First-principles data

delta-tantalum mononitride by PBEsol => heat of formation -1.05 eV/atom [measured: TaN (phase not stated): formation enthalpy -58.2 kcal/mol (298 K)]